Simulation summary

formula  symmetry  system  method  remark  result  experimental value
HfTa3C4  Pm-3m  -  PET-OMAD-S (machine-learned potential)  -  ΔEf -0.79 eV/atom  -
WVS2Se2  P3m1  -  PBE+D3(BJ)  -  computed energy band gap 0.00 eV  -
TiSi2O6  C222  uniaxially strained by -1.6% along [010]  PBE  -  energy difference ΔE with respect to the unstrained lattice 1.107 meV per atom; σ (uniaxial, tension positive) -1.261 GPa  -
In2NSb  P3m1  -  LDA  -  electronic density of states near the Fermi level (within about 0.2 eV) 0.393 states/eV per atom  -
Si3C2Ge  P3m1  -  MS2  doubtful: it includes the strain energy of another functional's geometry  ΔEf 0.21 eV/atom  -
ZnFe2Se4  Fd-3m  FM  PBEsol  -  magnetic moment 0.29 μ_B/atom  -
Fe4N  Pm-3m  -  LDA  doubtful: it includes the strain energy of another functional's geometry  ΔEf -0.20 eV/atom  formation enthalpy -10.67 kJ/mol (298 K)
ZnSnO3  R32  -  r2SCAN  -  effective mass of electrons 0.22 mₑ  -